DFT results

dielectric-dependent r2SCAN hybrid on r2SCAN geometries predicts that C interstitial at the 90° Shockley partial dislocation in Si (Fd-3m, #227) (Burgers vector 1/6⟨112⟩, line along ⟨110⟩, glide plane (111), core structure: glide set, with the single-period reconstruction, one defect per 15.4 Å of line) (remark: the same calculation in r2SCAN missed its lab check) has a binding energy to the dislocation in charge state 0 (positive = attractive) of 2.22 eV.